{"compound": "spinel LiTi2O4", "space_group": "Fd-3m", "system": "(100) surface", "method": "r2SCAN", "adsorption energy of H by r2SCAN [eV]": -0.15}
{"compound": "gadolinium cobalt silicide GdCoSi2", "space_group": "Cmcm, No. 63", "method": "r2SCAN", "density [g/cm³]": 6.92, "energy above competing phases [meV/atom]": -6, "cohesive energy [eV/atom]": 5.24, "states at Fermi level [per eV per atom]": 0.42}
{"compound": "lanthanum nickel gallium silicide La2NiGaSi2", "space_group": "Imm2, No. 44", "method": "r2SCAN", "shear modulus [GPa]": 50, "Young's modulus [GPa]": 127}
{"compound": "K16Na16ZrO3(TeO3)15", "space_group": "P3, No. 143", "method": "r2SCAN", "net moment [μB per atom]": 0.00}
{"compound": "scandium copper germanide Sc2CuGe", "space_group": "P21/m, No. 11", "system": "(11-2)-oriented surface", "method": "r2SCAN", "surface energy [J/m²]": 1.22}
{"compound": "tantalum monoboride (TaB)", "space_group": "Cmcm, No. 63", "system": "(010)-oriented surface", "method": "r2SCAN", "remark": "on (010), next to Ta", "barrier to splitting adsorbed H2O in r2SCAN [eV]": 0.15, "transition-state energy for splitting H2O in r2SCAN [eV]": -0.989, "energy of H2O's fragments side by side in r2SCAN [eV]": -3.29}
{"compound": "strontium magnesium platinum oxide Sr7Mg16PtO24", "space_group": "Fmm2, No. 42", "method": "PBE0", "density [g/cm³]": 4.41, "energy above competing phases [meV/atom]": 122}
{"compound": "layered perovskite rubidium tetrafluoromanganate(II)", "method": "r2SCAN+U+rVV10", "density [g/cm³]": 4.12, "energy above competing phases [meV/atom]": -3, "measured": "density 3.987 g/cm³ (K2NiF4 type, X-ray density)"}
{"compound": "lanthanum mercury oxide La2HgO4", "space_group": "C2/m, No. 12", "method": "DD-RSH-CAM with spin-orbit coupling", "theoretical excess of the least direct gap over the band gap by DD-RSH-CAM [eV]": 0.21}
{"compound": "TeO3", "space_group": "R-3c", "method": "the study of doping limits (r2SCAN, against HSE06's band edges)", "n-type doping limit below the conduction-band bottom [eV]": -2.06, "p-type doping limit above the valence-band top [eV]": 1.03}
{"compound": "A15 Nb3Rh", "method": "r2SCAN+rVV10", "energy of formation [eV per atom]": -0.31}
{"compound": "ScIn23Al8P32", "space_group": "P-42m", "method": "r2SCANh", "energy of formation [eV per atom]": -0.51}